Simulation summary

PBE run on zinc-blende CdSe in F-43m, (110)-oriented surface, film thickness 10.9 Å finished: VBM depth below vacuum = 5.67 eV [expt.: CdSe (wurtzite, P63mc): ionisation energy = 6.62 eV ((110) face, photothreshold)]